Simulation summary

Task: estimate the PET-MAD-S 1.6 (machine-learned potential) result for YLa3O6 [#8].
Answer: E_mix (ref. La2O3 and Y2O3, both P-3m1) 21.39 meV per atom